Compound  Case  Method  Remark  C_Q(¹¹⁵In) [MHz]  Asymmetry parameter of the nuclear quadrupole interaction
amorphous InGaZnO4  In atom (bonded to 5 O; 3.91 Å from the defect) at interstitial H (charge -1; as a hydroxyl; nearest metals Zn at 2.2 Å, Ga at 2.2 Å, Ga at 2.6 Å, Zn at 2.8 Å and In at 3.1 Å)  DFT-r2SCAN  such values missed their lab check, which had only other elements; a learned potential made the glass; metals trap two of the electrons, and in HSE06 such forms are almost never as stable as charge +1; includes a lasting rearrangement of the glass  -195  0.51